First-principles data

[r2SCAN+rVV10 with HSE06 band edges] Cu₂HgSiTe₄(001)/MnTe(10-10) stack: valence-band offset (Cu₂HgSiTe₄ minus MnTe) = 0.51 eV, conduction-band offset (Cu₂HgSiTe₄ minus MnTe) = 0.14 eV
[r2SCAN+rVV10 with HSE06 band edges] LaLuO₃(001)/PbS(110) stack: valence-band offset (LaLuO₃ minus PbS) = -1.97 eV
[r2SCAN+rVV10 with HSE06 band edges] PdS₂(001)/Ca₃WO₆(001) stack: valence-band offset (PdS₂ minus Ca₃WO₆) = 1.70 eV, conduction-band offset (PdS₂ minus Ca₃WO₆) = -2.01 eV
[r2SCAN+rVV10 with HSE06 band edges] C2/m Zn2V2O7(021) on F-43m ZnS(110): valence-band offset (Zn₂V₂O₇ minus ZnS) = -1.87 eV, conduction-band offset (Zn₂V₂O₇ minus ZnS) = -1.83 eV
[r2SCAN+rVV10 with HSE06 band edges] SrMoO₄(001)/InGaP₂(001) [zincblende (100)] stack: valence-band offset (SrMoO₄ minus InGaP₂) = -3.92 eV, conduction-band offset (SrMoO₄ minus InGaP₂) = -0.52 eV
[r2SCAN+rVV10 with HSE06 band edges] P21/m HfSe3(001) on R-3m B6P(10-11): valence-band offset (HfSe₃ minus B₆P) = 1.18 eV, conduction-band offset (HfSe₃ minus B₆P) = -1.20 eV
[r2SCAN+rVV10 with HSE06 band edges] trigonal GeO₂(10-10)/Mg₂PN₃(100) stack: valence-band offset (GeO₂ minus Mg₂PN₃) = -0.80 eV, conduction-band offset (GeO₂ minus Mg₂PN₃) = -0.52 eV
[r2SCAN+rVV10 with HSE06 band edges] Ba₅Sb₄(201)/ErNiSb(110) stack (remark: 4f levels left out): valence-band offset (Ba₅Sb₄ minus ErNiSb) = -0.46 eV, conduction-band offset (Ba₅Sb₄ minus ErNiSb) = -0.15 eV
[r2SCAN+rVV10 with HSE06 band edges] Fm-3m SrF2(111) on Fm-3m CaSe(100): valence-band offset (SrF₂ minus CaSe) = -5.17 eV, conduction-band offset (SrF₂ minus CaSe) = 1.05 eV
[r2SCAN+rVV10 with HSE06 band edges] GeSe(100)/Mg₄Ta₂O₉(0001) stack: valence-band offset (GeSe minus Mg₄Ta₂O₉) = 1.71 eV, conduction-band offset (GeSe minus Mg₄Ta₂O₉) = -2.84 eV
[r2SCAN+rVV10 with HSE06 band edges] CoO(100)/cubic CdSe(100) stack: valence-band offset (CoO minus CdSe) = 0.20 eV, conduction-band offset (CoO minus CdSe) = 2.42 eV
[r2SCAN+rVV10 with HSE06 band edges] Ge₂ON₂(010)/LiRhO₂(0001) stack: valence-band offset (Ge₂ON₂ minus LiRhO₂) = -0.88 eV, conduction-band offset (Ge₂ON₂ minus LiRhO₂) = 0.19 eV
[r2SCAN+rVV10 with HSE06 band edges] BAs(110)/KO(110) stack: valence-band offset (BAs minus KO) = 0.37 eV, conduction-band offset (BAs minus KO) = -2.11 eV
[r2SCAN+rVV10 with dielectric-dependent hybrid r2SCAN band edges] GaP(111)B/GaAs(111)A stack, coincidence cell 3 (remark: not checked against measurements): valence-band offset (GaP minus GaAs) = -0.51 eV, conduction-band offset (GaP minus GaAs) = 0.45 eV
[r2SCAN+rVV10 with HSE06 band edges] CdTe(110)/AlP(110) stack: valence-band offset (CdTe minus AlP) = 0.30 eV, conduction-band offset (CdTe minus AlP) = -0.67 eV
[r2SCAN+rVV10 with HSE06 band edges] RuSe₂(100)/SnO(001) stack: valence-band offset (RuSe₂ minus SnO) = -1.04 eV, conduction-band offset (RuSe₂ minus SnO) = -0.06 eV